DFT results

## tetragonal ordered CdTe0.5S0.5 (space group P-4m2)
r²SCAN+rVV10 shifted to the HSE06 gap results
refractive index at long wavelengths: 2.53
electronic permittivity: 6.40
refractive index at 589 nm: 2.70
birefringence at long wavelengths: 0.014
birefringence at 589 nm: 0.105
onset of direct absorption at 1 per μm: 1.43 eV

## triclinic CoAlF6 (space group P-1)
r²SCAN+U results
gap slope with pressure: -6.2 meV/GPa
computed gap slope with log volume: 0.22 eV
log moment slope with log volume: 0.00
hydrostatic bulk modulus: 36.2 GPa